DFT results

We ran rev-vdW-DF2 on CH2CH(CH2)O* dissociation to CH2CH(CH)O* + H* at the (321) surface of molybdenum (remark: not checked against measurements) and found that its ΔE of reaction with adsorbates at infinite separation is -0.21 eV. When a Si dangling bond (backed by three O) near the interface of SiO2 on Si0.75Ge0.25(110) strained to Si (4.3 Å into the amorphous SiO2 from interface 2, total charge 0, reaction: Si• + HF → Si-F + H) is calculated with hybrid DFT (HSE06) (remark: one path at one site in one model; not checked against measurements), the forward energy barrier is 0.80 eV, the reverse reaction barrier is 1.73 eV and the ΔE = E_final − E_initial is -0.93 eV. When the reaction Ru(PhEt)(chd)* → Ru(cyclo[C(CHCH3)CHCHCHCHCH])(chd)* + H* on Ru(0001) precovered with 7.5 NH per nm² (1.59 nm² cell, PhEt: ethylbenzene, chd: 1,3-cyclohexadiene) is calculated with harmonic transition-state theory on rev-vdW-DF2 (remark: this method missed its lab check on clean surfaces' barriers; may be too fast, as any rise to the separated fragments isn't counted), the lg(k_fwd/s⁻¹) at 200 °C is 8.9, the lg(k_fwd/s⁻¹) at 300 °C is 9.5 and the lg(k_fwd/s⁻¹) at 400 °C is 10.0. When the B–F complex (B_Si–F_O) in low quartz (SiO2) (charge state 0) is calculated with DFT (r2SCAN), the QTAIM charge of a single Si atom 4.6 Å away from the defect centre is 3.23 e. When the reaction between surface-bound TaCl5 and one hydrogen adatom to give TaCl4 and HCl, both adsorbed, on the N-terminated (10-11) face of epsilon-phase TaN is calculated with harmonic transition-state theory on r2SCAN+rVV10//rev-vdW-DF2 (remark: the same calculation in rev-vdW-DF2 missed its lab check on barriers; a much lower path may exist; probably too high; only an estimate, as no saddle converged; a reactant or product has no intact minimum), the log10 k_fwd (s⁻¹ per site, unit coverages) at 200 °C is -11.0, the log10 k_fwd (s⁻¹ per site, unit coverages) at 300 °C is -6.6 and the log10 k_fwd (s⁻¹ per site, unit coverages) at 400 °C is -3.4. We ran ωB97X-D3(BJ) on gaseous GaMe2(acac) (name: (acetylacetonato)dimethylgallium) and found that its zero-point energy is 5.054 eV. We ran harmonic transition-state theory on rev-vdW-DF2 on the CCN* ⟶ C2* + N* dissociation on the mixed Ru/Si-terminated (110) facet of RuSi (CsCl type) (remark: this method missed its lab check on barriers; a much lower path may exist) and found that its lg(k_fwd/s⁻¹) at 200 °C is -10.2, its lg(k_fwd/s⁻¹) at 300 °C is -6.4, its lg(k_fwd/s⁻¹) at 400 °C is -3.7 and its log10 of the site-normalized backward rate constant in s⁻¹ at unit coverages, 300 °C is -0.9. When the nitrogen-on-oxygen substitutional defect in amorphous indium-gallium-zinc oxide (In:Ga:Zn molar ratio of 3:1:2) (O site originally coordinated by four In atoms at 2.10, 2.18, 2.21 and 2.27 Å) is calculated with HSE06 (relaxed in HSE06) (remark: a learned potential made the glass; not checked against measurements, and a related check on crystals missed; one site in one model), the energy of the oxygen vacancy filling reaction with half a molecule of N2 (defect charge 0 unfilled and -1 filled, Fermi level at the conduction band minimum, negative if favoured) is 0.40 eV and the energy of the oxygen vacancy filling reaction with half a molecule of N2 (defect charge +2 unfilled and -1 filled, Fermi level at the conduction band minimum, negative if favoured) is 0.72 eV. We ran rev-vdW-DF2 on CH3CHC(O)CHCHC* dissociation to CH2CHC(O)CHCHC* + H* at the (211) surface of rhodium and found that its d(C–H) at the transition state for the bond being cleaved is 1.51 Å, its imaginary frequency of the transition state (magnitude, rigid slab) is 885 cm-1, its net adsorbate charge at the transition state from Bader analysis is -0.72 e and its ZPE correction to the forward barrier is -0.11 eV. When the surface reaction CHCHCH_ads → CHCHC_ads + H_ads on TiN(100), N/Ti termination is calculated with harmonic transition-state theory on r2SCAN+rVV10//rev-vdW-DF2 (remark: the same calculation in rev-vdW-DF2 missed its lab check on barriers), the lg(k_fwd/s⁻¹) at 200 °C is -0.5, the lg(k_fwd/s⁻¹) at 300 °C is 1.7, the lg(k_fwd/s⁻¹) at 400 °C is 3.3 and the log10 of the site-normalized backward rate constant in s⁻¹ at unit coverages, 300 °C is 7.2. When a Mn substitutional on Hf (Mn_Hf) in baddeleyite-type HfO2 (overall spin moment 3 μB when the defect charge is 0, 4 μB when it is -1) is calculated with DD-r2SCAN, the mass-weighted structural difference ΔQ = (Σ mi ΔR_i²)^½ between charge states 0 and -1 is 2.55 amu^½ Å and the maximum displacement of any atom between the q = 0 and q = -1 geometries is 0.24 Å. When the gas-phase dissociative ionization e⁻ + MoO2(OEt) → MoO(OEt)⁺ + O + 2 e⁻ is calculated with B2GP-PLYP-D3(BJ)//ωB97X-D3(BJ) (remark: not checked against measurements), the thermodynamic threshold (T = 0 K) is 14.03 eV. When an O atom (bonded to 2 In and 2 Zn at 1.97 to 2.17 Å) in a-InGaZnO4 cooled at a rate of 3 × 10¹² K/s (quenched structure 7, no defects) is calculated with r2SCAN with semicore states (remark: such values missed their lab check; a learned potential made the glass), the C_Q(¹⁷O) is 1.85 MHz. We ran transition-state theory on optB88-vdW//r2SCAN+rVV10 on the reaction toluidine → C7H8N* + H* (by N-H scission; toluidine = p-toluidine) on W (110), bare (1.13 nm² surface unit cell, gas-phase pressure of 10 Pa) (remark: r2SCAN+rVV10 missed its lab check on sticking probabilities; with estimated vibrations) and found that its lg(k/s⁻¹) for the reaction starting from the adsorbed state, 250 °C is 5.3. We ran DFT (r2SCAN) on SrAu2 in Imma (r2SCAN-relaxed structure, a < b < c) and found that its a-axis ρ₀λ figure of merit in the constant-mean-free-path approximation is 16.3 ×10⁻¹⁶ Ω m², its ρλ along the b axis at constant λ is 27.7 ×10⁻¹⁶ Ω m², its resistivity–mean free path product for transport along c, constant-λ approximation is 17.9 ×10⁻¹⁶ Ω m² and its resistivity times electron mean free path (same λ for all states, from the directional mean of the conductivity) is 19.6 ×10⁻¹⁶ Ω m². When gas-phase negative ion formation via e⁻ + IrF(CO)2 → Ir(CO)2 + F⁻ is calculated with CCSD(T)//ωB97X-D3(BJ) (remark: not checked against measurements), the thermodynamic threshold (T = 0 K) is 1.38 eV. When electron-impact cracking of AsOBr2 gas to AsOBr⁺ + Br + 2e⁻ is calculated with ωB97M-V//ωB97X-D3(BJ) (remark: not checked against measurements), the thermodynamic threshold (T = 0 K) is 11.13 eV. We ran a collision-limit estimate on PBE0-D3(BJ) on the gas-phase reaction NF2Cl → NF2 + Cl (remark: not checked against measurements) and found that its upper limit of log10 k∞ (k∞ in s⁻¹) at 200 °C is 1.3, its upper limit of log10 k∞ (k∞ in s⁻¹) at 300 °C is 4.0 and its upper limit of log10 k∞ (k∞ in s⁻¹) at 400 °C is 5.8. When YRh2Ge2 in I4/mmm (at the r2SCAN equilibrium geometry) is calculated with HSE06 + Boltzmann transport with a constant mean free path (remark: the same calculation in r2SCAN missed its lab check), the apparent carrier density 1/(e·abs(⟨RH⟩)) at 295 K is 1.99 ×10²² cm⁻³ and the Hall mobility per nm of mean free path at 295 K is 1.79 cm² V⁻¹ s⁻¹. When the gas-phase reaction MoOF4 + Si(OH)(OSiH3)3 → Mo(OSi(OSiH3)3)(OH)F4 (second reactant: a molecular model of a lone silanol; surface modeled: silica) is calculated with ωB97X-D3(BJ), the H···O separation in the product after cleavage of this bond is 3.41 Å, the H-O Mayer BO (cleaved bond, product) is 0.00, the newly formed Mo–O bond distance in the product is 1.79 Å, the Mayer bond order between the newly bonded Mo and O atoms in the product is 1.15, the newly formed H–O bond distance in the product is 0.97 Å and the Mayer bond order between the newly bonded H and O atoms in the product is 0.93. When a two-atom system of uncharged P and Ta in free space (energies in the center-of-mass system, collision at zero impact parameter, lowest state found) is calculated with scalar-relativistic ωB97M-V (remark: not checked against measurements; lacks spin-orbit coupling, which matters here), the turning-point distance for a collision energy of 1 eV is 1.688 Å, the turning-point distance for a collision energy of 3 eV is 1.635 Å, the turning-point distance for a collision energy of 10 eV is 1.507 Å, the turning-point distance for a collision energy of 30 eV is 1.307 Å, the turning-point distance for a collision energy of 100 eV is 1.042 Å and the turning-point distance for a collision energy of 300 eV is 0.803 Å. When the gas-phase dissociative ionization e⁻ + GaMe2(Me-amd) → GaMe(Me-amd) + CH3⁺ + 2 e⁻ (Me-amd: N,N'-dimethylacetamidinato) is calculated with B2GP-PLYP-D3(BJ)//ωB97X-D3(BJ) (remark: not checked against measurements), the thermodynamic threshold (T = 0 K) is 13.05 eV. When near-interfacial oxygen vacancy in the Si4O5N2/Si(001) system (0.8 Å into the amorphous Si4O5N2 from interface 1, total charge 0, reaction: among the atoms of Si-Si + H2, a step that breaks H-H and forms Si-H and Si-H) is calculated with RPBE (remark: one path at one site in one model; a more direct path may be much lower; not checked against measurements), the relative energy of the transition state (zero: separated neutral site and H2 gas molecule) is 1.47 eV. When loss of a C atom from CH3C(C)CH* to the Al/Co-terminated CoAl(110) surface, leaving CH3CCH* + C* is calculated with rev-vdW-DF2 (remark: this method missed its lab check), the forward barrier Ea,fwd, referenced to the adsorbed reactant is 0.67 eV.